Relaxed structures from a DFT study of these cases:
- solid Tb(C5H4SiMe3)3 (C5H4SiMe3 has SMILES C[Si](C)(C)c1cc[cH-]c1); molecular crystal
- gaseous Tb(C5H4SiMe3)3 (C5H4SiMe3 has SMILES C[Si](C)(C)c1cc[cH-]c1)

They can include metastable forms, forms that only their symmetry keeps from distorting, and reference structures, such as a clean host or a free molecule. Many lattices were held, and may come from another functional.

The crystal (TbSi3C24H39), relaxed in rev-vdW-DF2 with the lattice free:
{"group": "Pbca", "cell": {"a": 8.158, "b": 21.976, "c": 28.708}, "sites": [["C", "8c", 0.0327, 0.0887, 0.4885], ["C", "8c", 0.058, 0.0831, 0.145], ["C", "8c", 0.0587, 0.2204, 0.2111], ["C", "8c", 0.0605, 0.5659, 0.8117], ["C", "8c", 0.0659, 0.5967, 0.1487], ["C", "8c", 0.0728, 0.0826, 0.8156], ["C", "8c", 0.0789, 0.2166, 0.7178], ["C", "8c", 0.0935, 0.5894, 0.4899], ["C", "8c", 0.1378, 0.2315, 0.5317], ["C", "8c", 0.149, 0.7033, 0.5791], ["C", "8c", 0.1559, 0.7327, 0.0787], ["C", "8c", 0.1827, 0.7458, 0.1864], ["C", "8c", 0.1974, 0.6909, 0.9187], ["C", "8c", 0.2055, 0.1959, 0.1906], ["C", "8c", 0.2084, 0.7451, 0.4196], ["C", "8c", 0.2096, 0.2149, 0.0501], ["C", "8c", 0.215, 0.6701, 0.8715], ["C", "8c", 0.2221, 0.1798, 0.5499], ["C", "8c", 0.2297, 0.043, 0.5756], ["C", "8c", 0.234, 0.7247, 0.373], ["C", "8c", 0.2386, 0.2005, 0.7018], ["C", "8c", 0.2398, 0.0718, 0.2378], ["C", "8c", 0.2417, 0.7234, 0.8439], ["C", "8c", 0.2475, 0.5375, 0.9032], ["H", "8c", 0.0122, 0.6862, 0.7673], ["H", "8c", 0.0177, 0.1019, 0.9904], ["H", "8c", 0.0251, 0.1261, 0.463], ["H", "8c", 0.0346, 0.2303, 0.5075], ["H", "8c", 0.0373, 0.5912, 0.6631], ["H", "8c", 0.0381, 0.1201, 0.3346], ["H", "8c", 0.0405, 0.5475, 0.1493], ["H", "8c", 0.0438, 0.0458, 0.469], ["H", "8c", 0.0512, 0.6947, 0.2799], ["H", "8c", 0.0538, 0.1038, 0.11], ["H", "8c", 0.0565, 0.6765, 0.5974], ["H", "8c", 0.0584, 0.7434, 0.1727], ["H", "8c", 0.0599, 0.5926, 0.3377], ["H", "8c", 0.0613, 0.0371, 0.7998], ["H", "8c", 0.0624, 0.0731, 0.6732], ["H", "8c", 0.0662, 0.5914, 0.7788], ["H", "8c", 0.0669, 0.0334, 0.1401], ["H", "8c", 0.0702, 0.6105, 0.1119], ["H", "8c", 0.0719, 0.5173, 0.8027], ["H", "8c", 0.0725, 0.7027, 0.0972], ["H", "8c", 0.0749, 0.1165, 0.7873], ["H", "8c", 0.0813, 0.5418, 0.4783], ["H", "8c", 0.0841, 0.5875, 0.9922], ["H", "8c", 0.0985, 0.6184, 0.4585], ["H", "8c", 0.1227, 0.0444, 0.5989], ["H", "8c", 0.1265, 0.0804, 0.2577], ["H", "8c", 0.1381, 0.5404, 0.9255], ["H", "8c", 0.1451, 0.0488, 0.9248], ["H", "8c", 0.1563, 0.5871, 0.2594], ["H", "8c", 0.1603, 0.5518, 0.5969], ["H", "8c", 0.1728, 0.1684, 0.0421], ["H", "8c", 0.1794, 0.662, 0.9491], ["H", "8c", 0.2017, 0.7167, 0.4507], ["H", "8c", 0.2079, 0.655, 0.7026], ["H", "8c", 0.2384, 0.2242, 0.8063], ["H", "8c", 0.2396, 0.5103, 0.392], ["H", "8c", 0.2404, 0.5038, 0.0619], ["H", "8c", 0.2483, 0.5222, 0.2328], ["H", "8c", 0.2492, 0.6775, 0.3621], ["Si", "8c", 0.2173, 0.1003, 0.5269], ["Si", "8c", 0.2342, 0.5895, 0.8512], ["Si", "8c", 0.2364, 0.1128, 0.18], ["Tb", "8c", 0.0728, 0.2319, 0.6247]]}

A free molecule (24 C, 39 H, 3 Si and 1 Tb atoms), relaxed in rev-vdW-DF2:
67
pbc="F F F"
H -0.705 -2.692 0.472
H -0.85 -4.119 1.516
H 0.698 -3.249 1.414
H -0.387 -2.096 5.334
H -0.483 -3.74 4.651
H 0.971 -2.746 4.389
H -3.03 -1.302 3.945
H -3.181 -2.93 3.242
H -3.249 -1.501 2.19
H 5.454 2.272 0.158
H 4.287 2.681 1.436
H 5.076 3.976 0.513
H 3.162 3.42 -3.301
H 4.746 2.748 -2.855
H 4.369 4.456 -2.503
H 2.342 5.196 -0.332
H 1.497 3.957 0.623
H 1.104 4.18 -1.1
H -4.228 -2.437 -3.863
H -3.245 -1.012 -4.286
H -4.617 -0.839 -3.171
H -1.722 -3.951 -2.953
H -0.734 -2.564 -3.45
H -0.554 -3.244 -1.813
H -4.108 -3.612 -1.043
H -4.469 -2.04 -0.299
H -3.041 -2.967 0.222
H -0.277 3.05 2.215
H 2.219 2.009 2.244
H 2.303 -2.075 -0.229
H 1.061 -1.381 -2.527
H -0.858 2.924 -1.977
H -2.264 2.69 0.322
H -2.021 1.032 2.532
H 2.003 -0.654 2.564
H 3.464 0.13 0.782
H 1.462 1.25 -2.924
H -0.827 0.519 -3.177
H -3.092 0.138 0.529
C -0.396 -3.117 1.442
C -0.128 -2.714 4.46
C -2.758 -1.925 3.078
C 4.643 2.966 0.434
C 3.95 3.437 -2.531
C 1.928 4.175 -0.367
C -3.791 -1.505 -3.467
C -1.284 -3.002 -2.602
C -3.651 -2.689 -0.65
C -0.024 1.994 2.309
C 1.291 1.446 2.328
C 2.255 -1.072 -0.652
C 1.605 -0.707 -1.869
C -1.306 2.008 -1.59
C -2.057 1.888 -0.384
C -0.938 0.933 2.495
C 1.174 0.051 2.501
C 2.879 0.084 -0.134
C 1.819 0.671 -2.073
C -1.302 0.745 -2.223
C -2.48 0.547 -0.274
C -0.215 -0.295 2.584
C 2.59 1.196 -0.983
C -2.007 -0.194 -1.411
Si -0.888 -2.008 2.892
Si 3.268 2.934 -0.85
Si -2.652 -1.849 -2.006
Tb 0.199 0.523 0.052

A free molecule (24 C, 39 H, 3 Si and 1 Tb atoms), relaxed in rev-vdW-DF2:
67
pbc="F F F"
H 2.385 0.893 1.111
H 4.094 1.361 1.025
H 3.568 -0.197 0.349
H 5.401 1.754 -1.85
H 4.648 0.251 -2.437
H 4.358 1.781 -3.296
H 2.568 3.969 -2.045
H 3.58 3.997 -0.582
H 1.827 3.752 -0.442
H -0.947 -3.876 -3.432
H -2.378 -4.927 -3.457
H -1.01 -5.312 -2.385
H -4.019 -4.026 0.415
H -2.976 -5.418 0.053
H -4.344 -5.023 -1.022
H -2.873 -1.432 -2.813
H -3.957 -1.506 -1.402
H -4.263 -2.539 -2.813
H -0.465 3.241 5.293
H -1.737 2.127 4.729
H -1.555 3.721 3.966
H 1.666 1.088 4.845
H 0.4 -0.048 4.339
H 1.824 0.218 3.302
H 2.184 3.111 1.929
H 1.938 3.864 3.519
H 0.902 4.326 2.153
H -1.596 0.711 -3.355
H -0.286 -1.654 -3.353
H 2.06 -2.215 0.762
H 0.167 -1.619 2.597
H -3.598 0.197 0.345
H -2.529 2.151 -1.191
H 0.016 2.553 -2.247
H 2.127 -1.265 -2.227
H 0.821 -3.16 -1.43
H -2.233 -2.203 1.529
H -2.097 -0.028 2.563
H -0.368 3.118 0.089
C 3.283 0.861 0.47
C 4.487 1.332 -2.298
C 2.71 3.512 -1.053
C -1.611 -4.487 -2.8
C -3.542 -4.59 -0.402
C -3.467 -2.111 -2.181
C -0.999 2.876 4.401
C 1.105 0.715 3.972
C 1.418 3.476 2.628
C -0.6 0.531 -2.95
C 0.092 -0.715 -2.951
C 0.983 -2.311 0.623
C -0.016 -2.003 1.595
C -2.699 0.771 0.571
C -2.141 1.807 -0.233
C 0.257 1.5 -2.384
C 1.358 -0.506 -2.366
C 0.331 -2.824 -0.518
C -1.271 -2.312 1.032
C -1.913 0.662 1.741
C -1.003 2.304 0.437
C 1.473 0.871 -1.982
C -1.082 -2.8 -0.304
C -0.832 1.591 1.672
Si 2.982 1.658 -1.217
Si -2.413 -3.484 -1.425
Si 0.194 2.141 3.141
Tb -0.383 -0.202 -0.355
